According to r²SCAN, an O atom (bonded to 1 In, 2 Ga and 1 Zn; 2.85 Å from the defect) at an O vacancy holding two H (charge +2; as one H on metal and a hydroxyl; the missing O was bonded to 1 In, 1 Ga and 1 Zn; nearest metals Zn at 1.9 Å, Ga at 2.0 Å, In at 2.5 Å, Ga at 2.7 Å and Ga at 3.1 Å) in a-InGaZnO$_4$ (remark: such values missed their lab check; a learned potential made the glass) has a ¹⁷O quadrupole coupling constant (C_Q) of 3.54 MHz and a quadrupole asymmetry parameter η of 0.83.

At the r2SCAN+rVV10 level, the reaction O-[C4H12NSi]* + Ru(EtCp)2 → O-Ru(EtCp)* + [C4H12NSi]EtCp (Ru(EtCp)2 = bis(ethylcyclopentadienyl)ruthenium) at a full inhibitor layer of bis(dimethylamino)dimethylsilane (bound by SiMe2(NMe2)2 + H* → SiC4H12N* + C2H7N; 2.1 per nm²), less one molecule per cell, on a-SiO$_2$ slab with 4.1 surface OH per nm² (1.45 nm² supercell) (remark: not checked against measurements; one patch of a glass that a learned potential made; the reference layer relaxed to a lower form; the slab has a lower form) shows an E(adsorbed products) − E(separated reactants) of 2.33 eV and a reaction energy between isolated reactants and isolated products of 3.48 eV.